amorphous Ga-Zn mixed oxide with a molar Ga-to-Zn ratio of 1:1, O atom (of those within 4 Å) whose 1s level changes most at an O vacancy (charge +2); r2SCAN ΔSCF (remark: not checked against measurements; a learned potential made the glass; most sites include a lasting rearrangement of the glass); O 1s ΔBE spread (1σ over 36 sites) 0.57 eV
amorphous Ga-Zn mixed oxide with a molar Ga-to-Zn ratio of 1:5, O atom (of those within 4 Å) whose 1s level changes most at an O vacancy holding one H (charge +1); LAK ΔSCF on r2SCAN geometries (remark: not checked against measurements; a learned potential made the glass; some sites include a lasting rearrangement of the glass); O 1s ΔBE spread (1σ over 22 sites) 0.52 eV
amorphous In-Zn mixed oxide with a molar In-to-Zn ratio of 1:3, O atom (of those within 4 Å) whose 1s level changes most at interstitial H (charge -1); HSE06 ΔSCF on r2SCAN geometries (remark: not checked against measurements; a learned potential made the glass; some sites may ionize in a larger cell; some sites aren't minima in HSE06; some sites include a lasting rearrangement of the glass; most sites probably have a lower form); O 1s ΔBE spread (1σ over 28 sites) 0.34 eV
amorphous phase of In-Ga-Zn-O with 3:1:2 cation stoichiometry, O atom (of those within 4 Å) whose 1s level changes most at an O vacancy holding one H (charge -1; with two electrons trapped on metals); LAK ΔSCF on r2SCAN geometries (remark: not checked against measurements; a learned potential made the glass; most sites may ionize in a larger cell; some sites aren't minima in HSE06; some sites include a lasting rearrangement of the glass; most sites are probably less stable than at charge +1); O 1s ΔBE spread (1σ over 22 sites) 0.44 eV